Simulation summary

Cl1 P1 W1 (space group No. 187), under 1 GPa pressure
functional: PBE+D3(BJ)
lattice constant a: 3.000 Å
lattice constant c: 12.79 Å
density: 8.334 g/cm³
mean distance to the nearest neighbour: 2.499 Å
shortest distance from P to its first shell of neighbours: 2.479 Å
longest distance from P to its first shell of neighbours: 2.479 Å

BaCdSn2 (space group Amm2)
functional: PBEsol
lattice constant a: 4.418 Å
lattice constant b: 4.496 Å
lattice constant c: 13.33 Å
density: 6.112 g/cm³
mean distance to the nearest neighbour: 3.097 Å

Bi1 O6 Sc1 Sn2 (space group No. 44)
functional: PBE
lattice constant a: 5.983 Å
lattice constant b: 8.270 Å
lattice constant c: 6.250 Å
density: 6.309 g/cm³
mean distance to the nearest neighbour: 2.091 Å
shortest distance from O to its first shell of neighbours: 1.968 Å

C2 W1 Zr1 (space group No. 187), +1.2% uniaxial strain parallel to [1-100]
functional: PBEsol
lattice constant a: 3.063 Å
lattice constant c: 5.775 Å
density: 10.67 g/cm³
mean distance to the nearest neighbour: 2.234 Å
shortest distance from Zr to its first shell of neighbours: 2.365 Å
longest distance from Zr to its first shell of neighbours: 2.365 Å